* amorphous indium gallium zinc oxide with an atomic ratio of In:Ga:Zn = 3:2:1, O atom (neighbours Ga at 1.81 Å (which has 4 O), In at 2.07 Å (5 O), In at 2.13 Å (6 O); 3.73 Å from the defect) at an O vacancy (charge 0; the missing O was bonded to 2 In, 1 Ga and 1 Zn; nearest metals Ga at 1.5 Å, In at 2.1 Å, In at 2.6 Å, Zn at 2.9 Å and Zn at 3.0 Å): LAK on r2SCAN geometries (remark: such values missed their lab check; a learned potential made the glass) electric quadrupole coupling constant C_Q of the O-17 nucleus 4.96 MHz, η (EFG) 0.41
* amorphous In-Ga-Zn oxide (In:Ga:Zn = 2:3:1), O atom (bonded to 1 In and 2 Ga; 3.91 Å from the defect) at interstitial H (charge -1; as a hydroxyl; nearest metals Zn at 2.4 Å, Zn at 2.5 Å, In at 2.6 Å, Ga at 2.9 Å and Ga at 3.3 Å): r²SCAN (remark: such values missed their lab check; a learned potential made the glass; metals trap two of the electrons, and in HSE06 such forms are almost never as stable as charge +1; includes a lasting rearrangement of the glass) electric quadrupole coupling constant C_Q of the O-17 nucleus 5.97 MHz, η (EFG) 0.24
* amorphous Ga-Zn oxide (Ga:Zn = 1:2), O atom (bonded to 1 Ga and 3 Zn at 1.88 to 2.22 Å), defect-free, quenched sample 6: r²SCAN (remark: such values missed their lab check; a learned potential made the glass) electric quadrupole coupling constant C_Q of the O-17 nucleus -2.64 MHz, η (EFG) 0.81
* amorphous indium gallium zinc oxide with an atomic ratio of In:Ga:Zn = 1:1:4, O atom (bonded to 2 In and 2 Zn; 3.32 Å from the defect) at an O vacancy holding two H (charge 0; as two H on metals; the missing O was bonded to 2 In and 2 Zn; nearest metals In at 2.0 Å, Zn at 2.1 Å, Zn at 2.2 Å, In at 2.9 Å and Ga at 3.1 Å): LAK on r2SCAN geometries (remark: such values missed their lab check; a learned potential made the glass) electric quadrupole coupling constant C_Q of the O-17 nucleus 2.65 MHz
* reduced-density amorphous InGaZnO$_{4}$ (ρ = 5.24 g cm⁻³), O atom (bonded to 2 In, 1 Ga and 1 Zn; 2.93 Å from the defect) at an O vacancy (charge +2; the missing O was bonded to 1 In, 1 Ga and 1 Zn; nearest metals Ga at 2.4 Å, In at 2.5 Å, Zn at 2.6 Å, Ga at 2.8 Å and Zn at 3.3 Å): r²SCAN (remark: such values missed their lab check; a learned potential made the glass) electric quadrupole coupling constant C_Q of the O-17 nucleus 3.01 MHz, η (EFG) 0.38
* amorphous Ga-Zn-O with Ga:Zn = 2:1, O atom (bonded to 1 Ga and 3 Zn; 3.22 Å from the defect) at an O vacancy (charge +2; the missing O was bonded to 2 Ga and 1 Zn; nearest metals Zn at 1.8 Å, Ga at 2.1 Å, Ga at 2.6 Å, Zn at 3.0 Å and Ga at 3.3 Å): LAK on r2SCAN geometries (remark: such values missed their lab check; a learned potential made the glass) electric quadrupole coupling constant C_Q of the O-17 nucleus 2.32 MHz
* amorphous indium gallium zinc oxide with an atomic ratio of In:Ga:Zn = 2:1:2, O atom (bonded to 1 In, 1 Ga and 2 Zn; 2.91 Å from the defect) at interstitial H (charge -1; as a hydroxyl; nearest metals Ga at 2.3 Å, Ga at 2.5 Å, Ga at 2.6 Å, Zn at 2.6 Å and In at 2.6 Å): LAK on r2SCAN geometries (remark: such values missed their lab check; a learned potential made the glass; metals trap two of the electrons, and in HSE06 such forms are almost never as stable as charge +1; includes a lasting rearrangement of the glass; the sign means little, as η is near 1) electric quadrupole coupling constant C_Q of the O-17 nucleus 3.70 MHz
* amorphous In-Zn oxide (In:Zn = 1:3), O atom (bonded to 1 In and 3 Zn at 1.96 to 2.14 Å), defect-free, quenched sample 6: HSE06 on r2SCAN geometries (remark: such values missed their lab check; a learned potential made the glass) electric quadrupole coupling constant C_Q of the O-17 nucleus -3.06 MHz
* amorphous In-Zn-O with In:Zn = 1:2, O atom (bonded to 3 In and 2 Zn; to 2 In and 2 Zn without the defect; 3.18 Å from the defect) at an O vacancy holding one H (charge +1; as H on metal; the missing O was bonded to 3 In and 2 Zn; nearest metals Zn at 1.9 Å, In at 2.1 Å, In at 2.5 Å, In at 2.7 Å and Zn at 2.7 Å): LAK on r2SCAN geometries (remark: such values missed their lab check; a learned potential made the glass) electric quadrupole coupling constant C_Q of the O-17 nucleus 3.70 MHz
* amorphous In-Zn-O with In:Zn = 1:5, O atom (bonded to 4 Zn; 3.28 Å from the defect) at an O vacancy holding one H (charge +1; as H on metal; the missing O was bonded to 1 In and 3 Zn; nearest metals Zn at 2.0 Å, Zn at 2.2 Å, In at 2.6 Å, Zn at 2.7 Å and Zn at 3.2 Å): HSE06 on r2SCAN geometries (remark: such values missed their lab check; a learned potential made the glass) electric quadrupole coupling constant C_Q of the O-17 nucleus 3.75 MHz
* amorphous indium gallium zinc oxide with an atomic ratio of In:Ga:Zn = 3:1:1, O atom (bonded to 2 In, 1 Ga and 1 Zn at 1.90 to 2.30 Å), defect-free, quenched sample 5: r²SCAN (remark: such values missed their lab check; a learned potential made the glass; the sign means little, as η is near 1) electric quadrupole coupling constant C_Q of the O-17 nucleus -2.29 MHz, η (EFG) 0.91
* amorphous indium gallium zinc oxide with an atomic ratio of In:Ga:Zn = 10:1:1, O atom (bonded to 4 In; 3.42 Å from the defect) at interstitial H (charge +1; as a hydroxyl; nearest metals In at 2.6 Å, In at 2.6 Å, Zn at 2.7 Å, In at 2.8 Å and In at 3.3 Å): r²SCAN (remark: such values missed their lab check; a learned potential made the glass; the sign means little, as η is near 1) electric quadrupole coupling constant C_Q of the O-17 nucleus 2.46 MHz, η (EFG) 0.97